Simulation summary

Calculations on osmium incorporated on the zirconium sublattice in monoclinic O$_2$Zr (charge +1, spin 3/2, about C1 symmetry, nucleus: Os with 6 O at 1.90 to 2.04 Å, part of the defect and with the most spin) with r2SCAN on HSE06 geometries (remark: transition-metal guests' couplings missed their lab check; the orbital term is left out, and may be large; the isotropic part lacks core polarization; in a test radical the isotropic part was over 25% off the all-electron value) yield an axial ¹⁸⁹Os hyperfine coupling b (A∥ = a + 2b) of 4.56 MHz.
Calculations on Os on Ti's site in tetragonal SrTiO3 (I4/mcm) (charge +1, spin 3/2, about C1 symmetry, nucleus: Os with 6 O at 1.93 to 1.96 Å, part of the defect and with the most spin) with PBEsol on HSE06 geometries (remark: transition-metal guests' couplings missed their lab check; some of the distortion may be the host's own; the orbital term is left out, and may be large; the isotropic part lacks core polarization) yield an axial ¹⁸⁹Os hyperfine coupling b (A∥ = a + 2b) of 0.24 MHz.
With r2SCAN on HSE06 geometries, we obtain for osmium incorporated on the magnesium sublattice in MgO (charge -1, spin 1/2, about D4h symmetry, nucleus: Os with 6 O at 2.19 to 2.43 Å, part of the defect and with the most spin) (remark: transition-metal guests' couplings missed their lab check; the orbital term is left out, and may be large; the isotropic part lacks core polarization; in a test radical the isotropic part was over 25% off the all-electron value) an axial ¹⁸⁹Os hyperfine coupling b (A∥ = a + 2b) of 35.7 MHz.